Simulation summary

transition-state theory on r2SCAN+rVV10 gives a single adatom of Co on the Ir(111) substrate capped with one pseudomorphic Rh layer (remark: not checked against measurements; the added element's arrangement is assumed) a Γ_hop per path in the easiest direction at 25 °C of 5.1e+09 s⁻¹, a Γ_hop per path in the easiest direction at 100 °C of 1.7e+10 s⁻¹ and a Γ_hop per path in the easiest direction at 250 °C of 6.4e+10 s⁻¹.
transition-state theory on RPBE with r2SCAN+rVV10's prefactor gives a single Ga adatom on Ag(111) (remark: the same calculation in r2SCAN+rVV10 missed its lab check on barriers; only a scale, as the barrier is under 3 kT) a Γ_hop per path in the easiest direction at 25 °C of 4.2e+11 s⁻¹, a Γ_hop per path in the easiest direction at 100 °C of 5.3e+11 s⁻¹, a Γ_hop per path in the easiest direction at 250 °C of 6.8e+11 s⁻¹ and a Γ_hop per path in the easiest direction at 400 °C of 7.9e+11 s⁻¹.
transition-state theory on PBEsol with r2SCAN+rVV10's prefactor predicts that a single Cu adatom on graphene under 1.5% of biaxial tension (remark: the same calculation in r2SCAN+rVV10 missed its lab check on barriers; only a scale, as the barrier is under 3 kT) has a Γ_hop per path in the easiest direction at 25 °C of 5e+11 s⁻¹, a Γ_hop per path in the easiest direction at 100 °C of 5.9e+11 s⁻¹, a Γ_hop per path in the easiest direction at 250 °C of 7e+11 s⁻¹ and a Γ_hop per path in the easiest direction at 400 °C of 7.8e+11 s⁻¹.
transition-state theory on r2SCAN+rVV10 gives a sulfur adatom on osmium (0001) (remark: this method missed its lab check on barriers) a Γ_hop per path in the easiest direction at 25 °C of 210 s⁻¹, a Γ_hop per path in the easiest direction at 100 °C of 27000 s⁻¹, a Γ_hop per path in the easiest direction at 250 °C of 6.9e+06 s⁻¹ and a Γ_hop per path in the easiest direction at 400 °C of 1.5e+08 s⁻¹.
transition-state theory on RPBE with PBEsol's prefactor predicts that a hafnium adatom on palladium (111) (remark: the same calculation in r2SCAN+rVV10 missed its lab check on barriers; the slab's magnetism may be an artefact) has a Γ_hop per path in the easiest direction at 25 °C of 8e+10 s⁻¹.
transition-state theory on r2SCAN+rVV10 with PBEsol's prefactor gives a magnesium adatom on ruthenium (101̄0) (remark: this method missed its lab check on barriers; the slab's magnetism may be an artefact) a Γ_hop per path in the easiest direction at 25 °C of 1.7e+10 s⁻¹, a Γ_hop per path in the easiest direction at 100 °C of 5.2e+10 s⁻¹ and a Γ_hop per path in the easiest direction at 250 °C of 1.9e+11 s⁻¹.
transition-state theory on PBEsol with r2SCAN+rVV10's prefactor gives an adsorbed Rh monomer on ML 1T-SnS₂ (remark: the same calculation in r2SCAN+rVV10 missed its lab check on barriers) a Γ_hop per path in the easiest direction at 25 °C of 1e-15 s⁻¹, a Γ_hop per path in the easiest direction at 100 °C of 4.1e-10 s⁻¹, a Γ_hop per path in the easiest direction at 250 °C of 0.0010 s⁻¹ and a Γ_hop per path in the easiest direction at 400 °C of 3.5 s⁻¹.
transition-state theory on r2SCAN+rVV10 with PBEsol's prefactor gives a carbon adatom on tungsten (211) (remark: this method missed its lab check on barriers; the program warned about an electronic state; the slab's magnetism may be an artefact) a Γ_hop per path in the easiest direction at 25 °C of 0.10 s⁻¹, a Γ_hop per path in the easiest direction at 100 °C of 63 s⁻¹, a Γ_hop per path in the easiest direction at 250 °C of 92000 s⁻¹ and a Γ_hop per path in the easiest direction at 400 °C of 5.2e+06 s⁻¹.
transition-state theory on r2SCAN+rVV10 gives a gallium adatom on gold (100) (remark: this method missed its lab check on barriers) a Γ_hop per path in the easiest direction at 25 °C of 520 s⁻¹, a Γ_hop per path in the easiest direction at 100 °C of 51000 s⁻¹, a Γ_hop per path in the easiest direction at 250 °C of 9.6e+06 s⁻¹ and a Γ_hop per path in the easiest direction at 400 °C of 1.7e+08 s⁻¹.
transition-state theory on r2SCAN+rVV10 gives a zirconium adatom on tantalum (110) (remark: this method missed its lab check on barriers) a Γ_hop per path in the easiest direction at 25 °C of 3.5e+08 s⁻¹, a Γ_hop per path in the easiest direction at 100 °C of 2e+09 s⁻¹, a Γ_hop per path in the easiest direction at 250 °C of 1.5e+10 s⁻¹ and a Γ_hop per path in the easiest direction at 400 °C of 4.4e+10 s⁻¹.
transition-state theory on HSE06//r2SCAN+rVV10 with r2SCAN+rVV10's prefactor gives a single Sn adatom on H-terminated Si(111) (one H per surface Si atom) (remark: the same calculation in r2SCAN+rVV10 missed its lab check on barriers; it has partly or wholly broken a bond of the surface; assumes that the spin changes freely along the path) a Γ_hop per path in the easiest direction at 25 °C of 0.00089 s⁻¹, a Γ_hop per path in the easiest direction at 100 °C of 1.3 s⁻¹, a Γ_hop per path in the easiest direction at 250 °C of 5500 s⁻¹ and a Γ_hop per path in the easiest direction at 400 °C of 560000 s⁻¹.
transition-state theory on PBEsol with r2SCAN+rVV10's prefactor predicts that a single Cu adatom on O-covered Pt(111) (θ_O = 0.25 ML) (remark: not checked against measurements; the added element's arrangement is assumed) has a Γ_hop per path in the easiest direction at 25 °C of 1.4e+08 s⁻¹, a Γ_hop per path in the easiest direction at 100 °C of 1e+09 s⁻¹, a Γ_hop per path in the easiest direction at 250 °C of 9.8e+09 s⁻¹ and a Γ_hop per path in the easiest direction at 400 °C of 3.4e+10 s⁻¹.
transition-state theory on PBEsol with r2SCAN+rVV10's prefactor predicts that a single Au atom adsorbed on Cu(111) at a biaxial strain of −3% (remark: not checked against measurements; only a scale, as the barrier is under 3 kT) has a Γ_hop per path in the easiest direction at 25 °C of 2.3e+11 s⁻¹, a Γ_hop per path in the easiest direction at 100 °C of 3.2e+11 s⁻¹, a Γ_hop per path in the easiest direction at 250 °C of 4.5e+11 s⁻¹ and a Γ_hop per path in the easiest direction at 400 °C of 5.5e+11 s⁻¹.
transition-state theory on rev-vdW-DF2 with r2SCAN+rVV10's prefactor gives a single Zn adatom on bare wurtzite ZnO(10-10) (remark: the same calculation in r2SCAN+rVV10 missed its lab check on barriers) a Γ_hop per path in the easiest direction at 25 °C of 4.5e+07 s⁻¹, a Γ_hop per path in the easiest direction at 100 °C of 4.2e+08 s⁻¹, a Γ_hop per path in the easiest direction at 250 °C of 5.4e+09 s⁻¹ and a Γ_hop per path in the easiest direction at 400 °C of 2.2e+10 s⁻¹.
transition-state theory on PBEsol with r2SCAN+rVV10's prefactor gives a gold adatom on aluminum (100) (remark: the same calculation in r2SCAN+rVV10 missed its lab check on barriers) a Γ_hop per path in the easiest direction at 25 °C of 4.3e-06 s⁻¹, a Γ_hop per path in the easiest direction at 100 °C of 0.017 s⁻¹, a Γ_hop per path in the easiest direction at 250 °C of 200 s⁻¹ and a Γ_hop per path in the easiest direction at 400 °C of 37000 s⁻¹.
transition-state theory on r2SCAN+rVV10 gives a single Nb adatom on bare ZrN(100) (remark: this method missed its lab check on barriers; the program warned about an electronic state) a Γ_hop per path in the easiest direction at 25 °C of 2.7e-09 s⁻¹, a Γ_hop per path in the easiest direction at 100 °C of 4.9e-05 s⁻¹, a Γ_hop per path in the easiest direction at 250 °C of 3.4 s⁻¹ and a Γ_hop per path in the easiest direction at 400 °C of 1700 s⁻¹.